According to r2SCAN+rVV10, the reaction Sn-O-H* + HfCl4 → Sn-O-HfCl3* + HCl (next cycle's ligand exchange; following O-H* + SnCl4 → O-SnCl3* + HCl and then O-SnCl3* + H2O → O-SnCl2(OH)* + HCl and then O-SnCl2(OH)* + H2O → O-SnCl(OH)2* + HCl and then O-SnCl(OH)2* + H2O → O-Sn(OH)3* + HCl; the grafted Sn is bonded to one O and one OH of the surface) on α-cristobalite SiO2(101) with 4.9 single silanols per nm² (1.63 nm² cell) has a net Bader charge of the reacting O atom at the saddle point of -1.27 e, a net Bader charge of the reacting H atom at the saddle point of 0.39 e, a net Bader charge of the reacting Hf atom at the saddle point of 2.55 e and a net Bader charge of the reacting Cl atom at the saddle point of -0.36 e.